DFT results

Mo (Im-3m), ordered alloy with Ti substituting for 1 of 16 Mo atoms, uncharged Mo$_{15}$Ti ordered cell, symmetry Pm-3m, pulled along [100] under uniaxial stress | DFT-r2SCAN | true tensile stress (at 1% tensile strain) 3.78 GPa | true tensile stress (at 2.5% tensile strain) 9.10 GPa | true tensile stress (at 5% tensile strain) 17.0 GPa | true tensile stress (at 7.5% tensile strain) 23.5 GPa | true tensile stress (at 10% tensile strain) 28.5 GPa | true tensile stress (at 12.5% tensile strain) 30.9 GPa
W (Im-3m), ordered alloy with Mg substituting for 1 of 16 W atoms, uncharged W$_{15}$Mg ordered cell, symmetry Pm-3m, pulled along [100] under uniaxial stress | RPBE | true tensile stress (at 1% tensile strain) 3.25 GPa | true tensile stress (at 2.5% tensile strain) 7.76 GPa | true tensile stress (at 5% tensile strain) 14.2 GPa | true tensile stress (at 7.5% tensile strain) 19.0 GPa | true tensile stress (at 10% tensile strain) 21.8 GPa | true tensile stress (at 12.5% tensile strain) 23.2 GPa
AlAs (F-43m), in tension along [211], other stresses relaxed | DFT-PBEsol | true tensile stress (at 1% tensile strain) 1.06 GPa | true tensile stress (at 2.5% tensile strain) 2.63 GPa | true tensile stress (at 5% tensile strain) 5.17 GPa | true tensile stress (at 7.5% tensile strain) 7.57 GPa | true tensile stress (at 10% tensile strain) 9.77 GPa | true tensile stress (at 12.5% tensile strain) 11.7 GPa
ZrN (Fm-3m), under [111] uniaxial tensile stress | DFT-PBEsol | true tensile stress (at 15% tensile strain) 47.4 GPa | true tensile stress (at 17.5% tensile strain) 54.6 GPa
GaSb (F-43m), under [210] uniaxial tensile stress | DFT-PBEsol | true tensile stress (at 15% tensile strain) 7.97 GPa | true tensile stress (at 17.5% tensile strain) 8.30 GPa | true tensile stress (at 18.9% tensile strain) 8.42 GPa | true tensile stress (at 20% tensile strain) 8.33 GPa | true tensile stress (at 21.2% tensile strain) 8.14 GPa | true tensile stress (at 22.5% tensile strain) 7.31 GPa
Ru (P6$_3$/mmc), ordered alloy with Ge substituting for 1 of 16 Ru atoms, P-6m2 Ru$_{15}$Ge cell, zero net charge, [0001] tensile loading, transverse and shear stresses relaxed | DFT-r2SCAN (remark: run without spin, though a magnetic state lies lower at the highest stress) | true tensile stress (at 1% tensile strain) 4.86 GPa | true tensile stress (at 2.5% tensile strain) 11.6 GPa | true tensile stress (at 5% tensile strain) 21.2 GPa | true tensile stress (at 7.5% tensile strain) 28.9 GPa | true tensile stress (at 8.8% tensile strain) 31.5 GPa | true tensile stress (at 10% tensile strain) 33.2 GPa
PtAl$_2$ (Fm-3m), fluorite phase, constant 2 GPa hydrostatic tensile prestress, uniaxial tension along [111] with all other stresses relaxed, stress and strain measured from the prestressed state | RPBE | true tensile stress (at 15% tensile strain) 11.5 GPa
AlSb (F-43m), under [111] uniaxial tensile stress | DFT-PBEsol | true tensile stress (at 15% tensile strain) 10.4 GPa | true tensile stress (at 17.5% tensile strain) 10.8 GPa | true tensile stress (at 20% tensile strain) 10.7 GPa | true tensile stress (at 22.5% tensile strain) 10.0 GPa
CdTe (F-43m), under uniaxial strain perpendicular to (100), in-plane lattice parameters fixed | RPBE | true tensile stress (at 18% tensile strain) 5.73 GPa | true tensile stress (at 21% tensile strain) 6.37 GPa | true tensile stress (at 24% tensile strain) 6.93 GPa
LiF (Fm-3m), in tension along [110], other stresses relaxed | DFT-PBEsol | true tensile stress (at 1% tensile strain) 1.27 GPa | true tensile stress (at 2.5% tensile strain) 3.01 GPa | true tensile stress (at 5% tensile strain) 5.51 GPa | true tensile stress (at 7.5% tensile strain) 7.53 GPa | true tensile stress (at 10% tensile strain) 9.18 GPa | true tensile stress (at 12.5% tensile strain) 10.4 GPa
Sb$_2$Te$_3$ (R-3m), tetradymite structure, uniaxial tensile stress along [0001] | r²SCAN+rVV10 | true tensile stress (at 12.5% tensile strain) 1.25 GPa | true tensile stress (at 15% tensile strain) 1.14 GPa
Cu (Fm-3m), ordered alloy with Ge substituting for 1 of 16 Cu atoms, neutral Im-3m Cu$_{15}$Ge cell, [110] uniaxial tensile loading, all other stresses relaxed to zero | DFT-r2SCAN | true tensile stress (at 8.8% tensile strain) 4.57 GPa | true tensile stress (at 10% tensile strain) 4.03 GPa
BaTiO$_3$ (P4mm), tetragonal perovskite cell, [101] tension, otherwise stress-free | DFT-PBEsol (remark: in r2SCAN the structure is unstable, or nearly so, even before it's strained) | true tensile stress (at 1% tensile strain) 1.04 GPa | true tensile stress (at 1.75% tensile strain) 2.25 GPa | true tensile stress (at 2.5% tensile strain) 3.30 GPa | true tensile stress (at 5% tensile strain) 6.00 GPa | true tensile stress (at 7.5% tensile strain) 7.75 GPa | true tensile stress (at 8.8% tensile strain) 8.41 GPa
InP (F-43m), ordered alloy with Cd on 1 of 8 In sites, neutral In7CdP8 cell of symmetry F-43m, in tension along [111], other stresses relaxed | DFT-r2SCAN | true tensile stress (at 15% tensile strain) 12.2 GPa | true tensile stress (at 17.5% tensile strain) 12.6 GPa | true tensile stress (at 18.8% tensile strain) 12.6 GPa | true tensile stress (at 20% tensile strain) 8.65 GPa
Ge (P6$_3$/mmc), hexagonal-diamond structure, in tension along [10-10], other stresses relaxed | DFT-PBEsol | true tensile stress (at 15% tensile strain) 12.1 GPa | true tensile stress (at 17.5% tensile strain) 12.5 GPa | true tensile stress (at 18.8% tensile strain) 12.6 GPa | true tensile stress (at 20% tensile strain) 12.5 GPa | true tensile stress (at 20.6% tensile strain) 12.3 GPa | true tensile stress (at 21.2% tensile strain) 11.9 GPa
Co (P63/mmc), in tension along [10-10], other stresses relaxed | RPBE (remark: past the first instability in PBEsol) | true tensile stress (at 27.5% tensile strain) 24.1 GPa
VSi2 (P6222), C40 structure, in tension along [2-1-10], other stresses relaxed | RPBE | true tensile stress (at 15% tensile strain) 26.8 GPa | true tensile stress (at 17.5% tensile strain) 27.5 GPa | true tensile stress (at 20% tensile strain) 27.5 GPa | true tensile stress (at 22.5% tensile strain) 26.9 GPa
RuSi (Pm-3m), in uniaxial strain normal to (100), lateral lattice held | DFT-PBEsol (remark: past the first instability in r2SCAN) | true tensile stress (at 48% tensile strain) 48.0 GPa | true tensile stress (at 51% tensile strain) 47.3 GPa
WC (P-6m2), WC structure, under uniaxial tensile stress along [0001] | DFT-PBEsol | true tensile stress (at 1% tensile strain) 8.95 GPa | true tensile stress (at 2.5% tensile strain) 21.5 GPa | true tensile stress (at 5% tensile strain) 40.2 GPa | true tensile stress (at 7.5% tensile strain) 56.2 GPa | true tensile stress (at 10% tensile strain) 69.9 GPa | true tensile stress (at 12.5% tensile strain) 81.7 GPa
AlP (F-43m), under [100] uniaxial tensile stress | DFT-PBEsol | true tensile stress (at 15% tensile strain) 15.8 GPa | true tensile stress (at 17.5% tensile strain) 18.6 GPa | true tensile stress (at 20% tensile strain) 21.4 GPa | true tensile stress (at 22.5% tensile strain) 24.0 GPa | true tensile stress (at 25% tensile strain) 26.3 GPa | true tensile stress (at 27.5% tensile strain) 28.2 GPa
Si2N2O (Cmc21), sinoite structure, axes c < b < a, in tension along [100], other stresses relaxed | RPBE (remark: past the first instability in r2SCAN) | true tensile stress (at 30% tensile strain) 62.8 GPa | true tensile stress (at 31.7% tensile strain) 63.6 GPa | true tensile stress (at 32.5% tensile strain) 63.7 GPa | true tensile stress (at 33.1% tensile strain) 63.2 GPa
Rh (Fm-3m), under a constant hydrostatic pressure of 4 GPa, in tension along [111], other stresses relaxed, stress and strain counted from the hydrostatic state | RPBE | true tensile stress (at 1% tensile strain) 4.38 GPa | true tensile stress (at 2.5% tensile strain) 10.4 GPa | true tensile stress (at 5% tensile strain) 18.8 GPa | true tensile stress (at 7.5% tensile strain) 25.4 GPa